Computed values

WPF (P-6m2), at 2 GPa
functional: DFT (LDA)
density of states N(E) averaged over approximately E_F ± 0.2 eV: 0.866 states/eV per atom

rock-salt titanium mononitride
functional: RPBE
density of states N(E) averaged over approximately E_F ± 0.2 eV: 0.439 states/eV per atom
average electron speed at the Fermi level: 6.848 10⁵ m/s

trigonal NiIn₂ (P3̄m1, no. 164)
functional: LDA (VWN)
density of states N(E) averaged over approximately E_F ± 0.2 eV: 0.586 states/eV per atom
average electron speed at the Fermi level: 6.240 10⁵ m/s

hexagonal LaPt₃Ga₂ (P6/mmm, no. 191), (0001) in-plane biaxial strain of +3%
functional: r²SCAN+rVV10
density of states N(E) averaged over approximately E_F ± 0.2 eV: 0.387 states/eV per atom
energy difference ΔE with respect to the unstrained lattice: 26.31 meV per atom
half-trace of the in-plane stress tensor (compression negative): 7.444 GPa

rhombohedral In₂CO (R3̄m, no. 166)
functional: DFT (PBEsol)
density of states N(E) averaged over approximately E_F ± 0.2 eV: 0.189 states/eV per atom
average electron speed at the Fermi level: 4.985 10⁵ m/s

tetragonal TaTiNb₂Cu₄ (P4mm, no. 99), pressurized to 4 GPa
functional: DFT (PBEsol)
density of states N(E) averaged over approximately E_F ± 0.2 eV: 0.774 states/eV per atom

tetragonal InGeSbTe₄ (I4̄m2, no. 119), pressurized to 8 GPa
functional: DFT (PBE)
density of states N(E) averaged over approximately E_F ± 0.2 eV: 0.338 states/eV per atom

Ga2NP (P-6m2), on the lattice of Al2NP
functional: rev-vdW-DF2
remark: doubtful
density of states N(E) averaged over approximately E_F ± 0.2 eV: 0.080 states/eV per atom